Calculated properties

BaAu2SiS4 [I222] was studied in r2SCAN+rVV10, where its energy of formation equals -0.98 eV per atom. Within r2SCAN+rVV10, BaZnSb2 [No. 62] is found to have an energy of formation of -0.76 eV per atom. Ag3TeS [No. 148] was studied in DFT-r2SCAN, where its energy of formation equals -0.01 eV per atom. Within r2SCAN+U, Cu3Ni(OH)6Br2 [No. 166] is found to have an energy of formation of -0.96 eV per atom. KCuTeSe3 [No. 11] was studied in r2SCAN+rVV10, where its energy of formation equals -0.45 eV per atom. Within DFT-r2SCAN, Hg4InBr [No. 2] is found to have an energy of formation of -0.21 eV per atom. Tl2AgNpS4 [P2/m] was studied in DFT-r2SCAN, where its energy of formation equals -0.87 eV per atom. Within r2SCAN+rVV10, C9H19NO7 [P1] is found to have an energy of formation of -0.52 eV per atom. Within r2SCAN+rVV10, CsTl6Bi2 [No. 123] is found to have an energy of formation of -0.12 eV per atom. C8H12O2S [No. 4] was studied in r2SCAN+rVV10, where its energy of formation equals -0.20 eV per atom. Within r2SCAN+rVV10, C10H8N6Se2Zn [No. 15] is found to have an energy of formation of 0.11 eV per atom. TiTaSi2P2 [No. 99] was studied in DFT-r2SCAN, where its energy of formation equals -0.70 eV per atom. CsZnSbTe3 [Cmcm] was studied in r2SCAN+rVV10, where its energy of formation equals -0.62 eV per atom. Within DFT-r2SCAN, Pd8AsS2 [No. 12] is found to have an energy of formation of -0.22 eV per atom. Ba2Ca3Sn4 [No. 14] was studied in DFT-r2SCAN, where its energy of formation equals -0.78 eV per atom. C17H17N3O [No. 4] was studied in r2SCAN+rVV10, where its energy of formation equals -0.05 eV per atom. CsCr(PO4)2 [No. 147] was studied in r2SCAN+U, where its energy of formation equals -2.23 eV per atom. LaRuPd2Ga4 [R-3m] was studied in DFT-r2SCAN, where its energy of formation equals -0.64 eV per atom. Re2SbO6 [C2/c] was studied in DFT-r2SCAN, where its energy of formation equals -1.62 eV per atom. Within DFT-r2SCAN, Na9LuSi4S12 [No. 5] is found to have an energy of formation of -1.34 eV per atom. SrEu(OH)2Br2 [No. 8] was studied in DFT-r2SCAN, where its energy of formation equals -2.16 eV per atom. Within DFT-r2SCAN, Cr4InGeN2 [No. 187] is found to have an energy of formation of -0.35 eV per atom. Within DFT-r2SCAN, Sr2MgCuZn2 [No. 72] is found to have an energy of formation of -0.12 eV per atom. V4CH3 [No. 166] was studied in DFT-r2SCAN, where its energy of formation equals -0.34 eV per atom.